Task: estimate the r2SCAN with HSE06 band edges result for Al_Si in monoclinic CZSiS (Cu2ZnSiS4) in Pc (under the most favorable growth conditions for the defect).
Answer: E_f(q = 0, E_F = E_VBM) 1.18 eV and E_f(q = -1, E_F = E_VBM) 1.35 eV

Q: What does r2SCAN meta-GGA give for a (100) slab of cubic Pt1 Si1 Sr1 in P213 (outermost layer Pt, subsurface Sr)?
A: The half the trace of the surface stress tensor (tensile positive) is 0.4 N/m.

Q: What does r2SCAN with HSE06 band edges give for Va_Sr in trigonal Al3 Ge2 O14 Sb1 Sr3 in P321 (under the most favorable growth conditions for the defect) (remark: further charges may be stable)?
A: The defect formation enthalpy with the Fermi energy at midgap is 2.48 eV.

Task: estimate the r2SCAN with HSE06 band edges result for C_N in CuAu-ordered Ga0.5Al0.5N.
Answer: ε(-1/0) − E_v 1.51 eV and E_c − ε(-1/0) 2.65 eV

Task: estimate the r2SCAN meta-GGA result for the (111) surface of ZrTi7N8 in Fm-3m (ending in half a plane of Ti over 4 N).
Answer: work function 3.67 eV

Q: What does r2SCAN meta-GGA give for a randomly substituted solid solution of (LaxGd1−x)2O3 (x = 0.375) in P-3m1?
A: The mean atomic volume is 15.0 Å³/atom.

Q: What does r2SCAN with HSE06 band edges give for Li on Nb's site in LiNb3O8 in Cmcm (site 4c at 0 0.26 0.25)?
A: The ε(-1/0) − E_v is 2.32 eV and the E_c − ε(-1/0) is 1.83 eV.

Q: What does r2SCAN meta-GGA give for a (10-10) slab of hexagonal Cu4 Ni1 Y1 in P-6m2 (outermost layer Cu, subsurface 2 Cu)?
A: The work function is 4.43 eV.

Q: What does PBE0 give for Mg on Zn's site next to a vacancy of O in InGaZnO4 in P2/m (an ordered alloy)?
A: The ε(0/+2) − E_v is 2.93 eV.

Task: estimate the r2SCAN meta-GGA result for the (100) surface of Heusler MgNi2In in Fm-3m (ending in 2 Ni over MgIn).
Answer: work function 4.46 eV

Q: What does r2SCAN meta-GGA give for a (110) slab of triclinic Ca1 O5 Sn2 in P-1 (outermost layer O, subsurface 2 O)?
A: The surface energy σ is 0.96 J m⁻².

Q: What does r2SCAN with HSE06 band edges give for As vacancy in Ga5As3S3 in Pmm2 (site 1c at 0.5 0 0.26) (remark: further charges may be stable)?
A: The ε(-1/+1) − E_v is 0.66 eV, the E_c − ε(-1/+1) is 1.05 eV, the ε(-3/-1) − E_v is 1.28 eV and the E_c − ε(-3/-1) is 0.43 eV.